DFT results

Compound; Symmetry; Case; Method; Remark; Result
Mg5Rh6Bi; Cmmm; -; HSE06; -; density of states within about 0.4 eV of the Fermi energy 0.284 states/eV per atom
Ca3Ag7Zn2; No. 12; -; r2SCAN+D3(BJ)-ATM; -; density of states within about 0.4 eV of the Fermi energy 0.461 states/eV per atom
Si7C3Ge4; No. 8; -; r2SCAN; -; density of states within about 0.4 eV of the Fermi energy 0.073 states/eV per atom
FeBiO4; No. 109; neutral point defect Va_Bi, 36-atom supercell; PBEsol; -; "density of states within about 0.4 eV of the Fermi energy 0.275 states/eV per atom; spin polarization near the Fermi level 19.60 %; M_tot per cell 18.46 Bohr magnetons; highest spin moment of any atom 2.664 Bohr magnetons"
Pt2NiAl3; No. 160; point defect Ga_Al (site 2 of 3), 8.33% Ga substitution; OFR2; -; density of states within about 0.4 eV of the Fermi energy 0.506 states/eV per atom
VRh3; Pm-3m; Cr substituting for Rh, 1 in 24; r2SCAN; -; "density of states within about 0.4 eV of the Fermi energy 0.694 states/eV per atom; spin polarization near the Fermi level -5.64 %; M_tot per cell 1.816 Bohr magnetons; highest spin moment of any atom 2.609 Bohr magnetons"
hafnium digermanide; No. 15; -; r2SCAN; -; density of states within about 0.4 eV of the Fermi energy 0.269 states/eV per atom
TaNb3Al12; No. 10; -; HSEsol; -; density of states within about 0.4 eV of the Fermi energy 0.123 states/eV per atom
La2Ir4NiGe3; P-4m2; In substituting for Ir (site 1 of 3), 1 in 12; PBEsol; -; density of states within about 0.4 eV of the Fermi energy 0.712 states/eV per atom
MnVSn2Se8; No. 2; -; LDA+SOC; not the ground state; "density of states within about 0.4 eV of the Fermi energy 0.602 states/eV per atom; highest spin moment of any atom 2.868 Bohr magnetons; maximum absolute m_orb over all atomic sites 0.041 Bohr magnetons"
L12 MnPt3; No. 221; point defect Ir_Pt, 16.7% Ir substitution; PBEsol; -; "density of states within about 0.4 eV of the Fermi energy 0.869 states/eV per atom; spin polarization near the Fermi level 42.36 %; M_tot per cell 7.739 Bohr magnetons; highest spin moment of any atom 3.598 Bohr magnetons"
YCu4Ga; No. 65; neutral point defect Va_Cu (6-fold site), 36-atom supercell; r2SCAN; -; density of states within about 0.4 eV of the Fermi energy 0.476 states/eV per atom